Computed values

1. AgCu<sub>2</sub>PS<sub>4</sub> in I-42m: r2SCAN+D4 ΔE<sub>f</sub> -0.40 eV per atom
2. Cd<sub>3</sub>HgSTe<sub>3</sub> in P3m1: Stillinger-Weber (force field) B<sub>0</sub> 47 GPa
3. Be<sub>2</sub>CuInTe<sub>4</sub> in I-42m, with the lattice vectors of Be<sub>2</sub>CuGaTe<sub>4</sub>: DFT-r2SCAN static ε<sub>r</sub> 10.3
4. Al<sub>4</sub>Ge<sub>3</sub>P<sub>4</sub>Si in Cm: DFT-r2SCAN (remark: doubtful) one-third of the trace of the high-frequency dielectric tensor 9.582, polarization-averaged long-wavelength refractive index 3.095